Computed values

crystal  symmetry  case  method  result  experimental value
Hf5Te  C2/m  (001) surface  r2SCAN  work function 3.9 eV  -
Cu$_2$GeSeS$_2$  Cc, no. 9  -  r²SCAN+rVV10  cell volume per atom 19 Å^3/atom  -
orthorhombic MnYO$_3$  Pnma, no. 62  transition: either  HSE06 fit to orders  Curie-Weiss temperature from HSE06 energy mapping 34 K  Curie-Weiss temperature = -67 K (orthorhombic, magnetic susceptibility)
Th$_2$Si$_3$  Imm2, no. 44  -  r2SCAN  ρ 7.76 g/cm^3; signed distance to the hull of all other phases (positive above) 59 meV atom⁻¹; cohesive energy E$_c$ 5.80 eV per atom; DOS at E$_F$ 0.65 per eV per atom  -
Mg2TaN3  Cmc21  -  r²SCAN, with faces that a learned potential relaxed and DFT didn't  E$_{form}$ of a 5 nm particle from MLFF-relaxed slabs not re-relaxed in DFT -1.065 eV per atom  -
Sr2Fe2O5  Fmmm  -  r²SCAN+U  shear modulus G 54 GPa; Young's modulus (Y) 142 GPa  -
GaCo$_2$Y$_6$  Immm, no. 71  -  r2SCAN  shear modulus G 29 GPa; Young's modulus (Y) 74 GPa  -
LiGaSe2  I-42d  -  the study of doping limits (r²SCAN, against HSE06's band edges)  E$_{CBM}$ − E$_{pin}$ for n-type doping 0.543 eV; p-type pinning energy relative to the VBM 0.31 eV  -
BiAu$_8$O$_{32}$As$_7$  C2, no. 5  -  r2SCAN  net magnetization 0.0 μB per atom  -
La5Sb4Br  Immm  (011) surface  r²SCAN+rVV10  work function 2.9 eV  -
Ba8Ca8Mo7SeF56  P1  (01-1) surface  r²SCAN+U  surface energy 0.5 J m⁻²  -
NiGeB$_2$O$_6$  R-3, no. 148  (10-14) surface plane  band alignment (HSE06, as a correction to r²SCAN+U)  HSE06 conduction band offset relative to GaAs 0.57 eV; HSE06 VBO for holes coming from GaAs 3.80 eV; HSE06 limiting barrier height from GaAs at the most stable surface 0.57 eV  -